Simulation summary

amorphous SiO$_{2}$ slab bearing 1.4 free OH groups per square nanometer, one impact of a neutral 50 eV Ar atom, incident at 30° from the normal, on a line that passes 1.84 Å from O 1.0 Å below the top and 1.53 Å from O 2.8 Å below the top, slab at 0 K; r²SCAN molecular dynamics (remark: not checked against measurements; the slab is thin for this impact; one trajectory, not a mean; a learned potential made the glass); final count N$_{broken}$ of broken slab bonds 0.00
gas-phase reactant complex for RuO$_{4}$ + Si(NH$_{2}$)(OSiH$_{3}$)$_{3}$ → RuO$_{3}$(OSi(OSiH$_{3}$)$_{3}$)(NH$_{2}$), singlet; second reactant: a molecular model of an amino group on oxide; surface modeled: silicon oxynitride; PW6B95-D3(BJ)//ωB97X-D3(BJ) (remark: not checked against measurements); relative enthalpy at 298 K (vs. separated reactants) -24.6 kJ/mol